DFT results

[r²SCAN] MgBeSe2 (Cm), T = 600 K: lattice thermal conductivity = 8.0 W/m-K, lattice contribution to thermal conductivity in the isotopically pure limit = 8.3 W/m-K, lattice thermal conductivity at a grain size of 100 nm = 5.2 W/m-K, lattice contribution to the thermal diffusivity = 4.3 mm²/s, isochoric heat capacity Cv = 1.87 MJ/(m³ K), specific-heat-weighted anharmonic phonon linewidth in percent of frequency = 2.0